First-principles data

Crystal, Space group, System, Functional, Remark, Result
the aqueous cleavage of the In-As bond of In(OH)2(H2O)-AsH2 (a cluster model of InAs) by OH⁻, -, "6 further explicit waters, etchant at 1 mol/L, hydrolysis", ωB97M-V/SMD//B3LYP-D4, "this method missed its lab check; the metal has fewer neighbors than in many solids, so may react far more easily than its film; the metal may hold too few waters; ωB97M-V's barriers on metals are below measured ones", gas-phase electronic part of the Gibbs energy barrier at 25 °C 87.8 kJ/mol; continuum solvation part of the Gibbs energy barrier at 25 °C 33.8 kJ/mol; zero-point part of the Gibbs energy barrier at 25 °C -18.5 kJ/mol; thermal enthalpy part of the Gibbs energy barrier at 25 °C -0.3 kJ/mol; entropic (-TΔS) part of the Gibbs energy barrier at 25 °C 0.4 kJ/mol
La-doped HfO2/SiO2 bilayer on the Si(001) substrate, -, added Cl atom (bonded to 1 Si at 2.04 Å; 1.3 Å into the amorphous SiO2 from the Si/SiO2 interface at the channel's lower face) at a Si dangling bond (backed by two Si and one O) with added Cl (charge 0; 0.4 Å into the amorphous SiO2 from the Si/SiO2 interface at the channel's lower face) in a stack, PBEsol ΔSCF on HSE06 geometries, atoms' shifts narrowly missed their lab check; one small model of the interface, "core-level Cl 2p3/2 binding energy (from the valence band maximum of Si, calibrated to one measured line) 198.95 eV"
the reactant complex of the gas-phase protolysis Si(CH3)2(N(CH3)2)(OH) + H2O → Si(CH3)(N(CH3)2)(OH)2 + CH4, -, singlet, ωB97M-V//ωB97X-D3(BJ), not checked against measurements, enthalpy at 298 K relative to the separated reactants -31.9 kJ/mol
the gas-phase reaction Hf(CH3O)(MeCp)2(CH3) + SiH(NH2)3 → HfH(MeCp)2(CH3) + Si(NH2)3(OCH3), -, second reactant: a molecular model of a hydride on nitride; surface modeled: silicon nitride, PBE0-D3(BJ)//ωB97X-D3(BJ), not checked against measurements, reaction enthalpy at 298 K 29.5 kJ/mol
a-GaZnO (Ga:Zn = 1:1), -, O atom (of those within 4 Å) whose 1s level changes most at an O vacancy (charge 0), r2SCAN with half a core hole, such values missed their lab check; a learned potential made the glass; some sites include a lasting rearrangement of the glass, "onset of the O K-edge absorption (where the cross-section reaches 0.25 Mb, with 1 eV broadening, calibrated to ZnO's measured peak, mean over the 4 sites where it's bonded to 3 Ga) 532.64 eV; onset of the O K-edge absorption (where the cross-section reaches 0.25 Mb, with 1 eV broadening, calibrated to ZnO's measured peak, mean over the 6 sites where it's bonded to 1 Ga and 2 Zn) 531.74 eV; onset of the O K-edge absorption (where the cross-section reaches 0.25 Mb, with 1 eV broadening, calibrated to ZnO's measured peak, mean over the 5 sites where it's bonded to 1 Ga and 3 Zn) 532.14 eV; centroid of the O K-edge absorption (over 528 to 548 eV, with 1 eV broadening, calibrated to ZnO's measured peak, mean over 32 sites) 539.03 eV; centroid of the O K-edge absorption (over 528 to 548 eV, with 1 eV broadening, calibrated to ZnO's measured peak, lowest of 32 sites) 538.54 eV; centroid of the O K-edge absorption (over 528 to 548 eV, with 1 eV broadening, calibrated to ZnO's measured peak, highest of 32 sites) 539.46 eV"
"H-terminated diamond(100)-(2×1), one H per dimer atom", -, "etch step (*C)2(*CH)CH + NF2(g) → (*C)2(*CH)C• + NHF2(g) (NF2• taking H), cell area 1.01 nm²", HSE06-D3(BJ)//r2SCAN+rVV10 with a CCSD(T) cluster correction, not checked against measurements, adsorption energy before reaction (negative if bound) -0.09 eV; reaction energy (from the separated reactants to the separated products) 1.34 eV
Si2H6* dissociation to 2 SiH3* on Mo(110) pre-covered with 7.1 F atoms/nm², -, supercell area of 1.12 nm², harmonic transition-state theory on RPBE//rev-vdW-DF2, "the layer rearranges into a higher form than its reference, and a lower one may exist; an adsorbed state may be short-lived; no saddle, and the path may rise further", "log10 of the backward rate constant in s⁻¹ (300 °C, per site at unit coverages) 13.1"
V_O–S complex near the a-HfO2/a-InGaZn4O7 interface, -, distance from interface 1 into the amorphous InGaZn4O7: 0.6 Å, HISS, one site in one model; the passivant doesn't stay bonded at the defect; includes a wider rearrangement of the stack; an unsure charge correction; the same calculation in HSE06 missed its lab check, transition level above valence band of amorphous InGaZn4O7 (+6/+4) 2.29 eV
initially unpassivated gold (100) surface with hydrogen adsorbed to an areal density of 11.9 atoms/nm², -, "removal of one surface atom as Au(g), 1.34 nm² supercell", r2SCAN+rVV10, not checked against measurements; an upper bound, "removal energy (at the easiest site found, with any ligands taken from the surface) 4.61 eV"
a-InZnO (In:Zn = 2:1), -, "O atom (bonded to 3 In and 1 Zn; 3.50 Å from the defect) at interstitial H (charge -1; as H on metal; nearest metals Zn at 1.6 Å, Zn at 2.2 Å, Zn at 2.7 Å, In at 2.8 Å and Zn at 3.0 Å)", LAK on r2SCAN geometries, "such values missed their lab check; a learned potential made the glass; usually not the lowest form at this charge; includes a lasting rearrangement of the glass; the sign means little, as η is near 1", quadrupole coupling C_Q of ¹⁷O 2.37 MHz
"hydroxylated hexagonal La2O3(0001), with 10.0 OH per nm²", -, "C atom (in C9H24HfN3; bonded to 2 H, N and C; one of 3 alike) of the adsorbed product of the step O-H* + Hf(NEtMe)4 → O-Hf(NEtMe)3* + HNEtMe, coverage 0.83 per nm²", PBEsol ΔSCF on r2SCAN+rVV10 geometries, "not checked against measurements; one of several forms of this termination; the surface is metastable, as it has a lower form; the product may have lower forms; a little less sure, as it converged slowly", "core-level C 1s binding-energy shift (relative to C bonded to 2 H, N and C in gaseous Hf(NEtMe)4) -1.47 eV"
B_C–H complex near the SiO2/4H-SiC(11-20) interface, -, 2.2 Å into the 4H-SiC from interface 1, DFT (r2SCAN), one site in one model; not checked against measurements, binding energy (positive if bound) relative to a free H atom (charge -1 before and after) 1.16 eV; binding energy (positive if bound) relative to a free H atom (Fermi level at mid-gap of 4H-SiC) 2.57 eV; binding energy (positive if bound) relative to a free H atom (Fermi level at the CBM of 4H-SiC) 1.27 eV
amorphous In-Ga-Zn-O (In:Ga:Zn = 2:3:1), -, "Ga atom (bonded to 5 O; 2.34 Å from the defect) at interstitial H (charge -1; as a hydroxyl; nearest metals Ga at 2.3 Å, Ga at 2.3 Å, Ga at 2.7 Å, In at 2.8 Å and In at 2.9 Å)", DFT (r2SCAN), "such values missed their lab check; a learned potential made the glass; metals trap two of the electrons, and in HSE06 such forms are almost never as stable as charge +1", quadrupole coupling C_Q of ⁷¹Ga -16.9 MHz; field-gradient asymmetry η 0.43
RuSi, Pm-3m, "dissolved Sb, rich limits set by the pure elements or spontaneous vacancies, ignoring other compounds", DFT (r2SCAN), this method missed its lab check, "equilibrium activation energy of diffusion by Si vacancies, from its most stable site (Ru-rich) 2.26 eV; equilibrium activation energy of diffusion by Si vacancies, from its most stable site (Si-rich) 2.53 eV"
monoclinic hafnia, P2_1/c, "sulfur replacing oxygen neighboring yttrium replacing hafnium, charge -1, on the O site with 3 Hf at 2.04 to 2.14 Å, atom: S with 4 Hf at 2.38 to 3.17 Å, 8 O at 2.66 to 2.99 Å and 1 Y at 2.67 Å, part of the defect", DFT (r2SCAN), -, Bader charge of S (ground state) -1.16 e
reaction Co(Me-amd)2(g) + 2 SiH2I2(g) → CoSi2(s) + 2 C2H2(g) + 4 HCN(g) + 7 H2(g) + 2 I2(g), -, "Me-amd: N,N'-dimethylacetamidinate", RPBE//rev-vdW-DF2, "this method missed its lab check, putting depositions too far uphill", electronic reaction energy 10.97 eV; reaction free energy with each gas at 1 bar (200 °C) 1.86 eV; reaction free energy with each gas at 1 bar (300 °C) 0.30 eV; reaction free energy with each gas at 1 bar (400 °C) -1.27 eV
HfSiO4, I41/amd, "Mn on Hf's site, charge +2, spin 5/2, about Cs symmetry, nucleus: Mn with 6 O at 1.85 to 2.07 Å, part of the defect and with the most spin", DD-PBE0 on HSE06 geometries, not checked against measurements, quadrupole coupling eQVzz/h of ⁵⁵Mn 23.1 MHz
amorphous SiO2 surface carrying 4.1 × 10¹⁴ OH/cm², -, "band of the antisymmetric deformation of CH3 bonded to Si (4 modes per cell) at the reacting site after the step O-H* + SiMe3(OMe) → O-SiMe2(OMe)* + CH4, 1.5 nm² surface cell", DFT (PBEsol), "not checked against measurements; one small patch, and a learned potential made the glass; the product may have lower forms", "infrared intensity (per cell, field normal to the surface) 7.0 km/mol"
amorphous InGaZnO4 surface carrying 6.9 × 10¹⁴ OH/cm², -, "band of the Al-O stretch of OH bonded to Al and In (mixed with the symmetric Al-C stretch of CH3 bonded to Al; 2 modes per cell) at the reacting site after the step O-H* + AlMe3 → O-AlMe2* + CH4, 1.2 nm² surface cell", rev-vdW-DF2, "such values missed their lab check in r2SCAN+rVV10; one small patch, and a learned potential made the glass; the product may have lower forms", harmonic wavenumber (intensity-weighted mean) 499 cm-1
H diffusion in bulk W, -, -, DFT (r2SCAN), this method missed its lab check, energy of the substitutional H above the most stable state of H there 2.30 eV; energy of the interstitial H above the most stable state of H there 0.00 eV
third transition state in the aqueous cleavage of the Si-N bond of Si(NHSiH3)(NH2)2-NH2 (a cluster model of silicon nitride) by two HF, -, "3 further explicit waters, etchant at 1 mol/L, its parts already together, associative path; at this point: Si-O forms and H transfer", B3LYP-D4/C-PCM, -, Si-N distance (bond to the leaving group) 1.763 Å; magnitude of the imaginary frequency 71 cm-1; Si-O distance (forming bond) 2.623 Å; angle between the forming bond and the bond to the leaving group 81 degrees
gaseous Rh(C2H4)2(PH2), -, -, ωB97X-D3(BJ), -, dipole moment 2.02 D
β-Si3N4(0001) with 6.0 NH2 and 6.0 NH per nm², -, "band of the rock of NH2 bonded to Si (the lower in wavenumber of 2 such; one mode per cell) at the reacting site after the step N-H* + HfI4 → N-HfI3* + HI, 1.5 nm² cell", r2SCAN+rVV10, the product may have lower forms, share of the named motion in the band 66 %
transition state of the gas-phase protolysis Sc(Me-amd)3 + N2H4 → Sc(Me-amd)2(NH2NH) + HMe-amd, -, "singlet path; HMe-amd: N,N'-dimethylacetamidine, Me-amd: N,N'-dimethylacetamidinate", ωB97X-D3(BJ), -, magnitude of the imaginary frequency 1089 cm-1; total Hirshfeld charge on the first reactant's atoms -0.11 e